Computed values

At the DFT (LDA) level, h-boron nitride (+2.4% uniaxial strain along [11-20]) shows a mean electron mass of 0.51 m_e.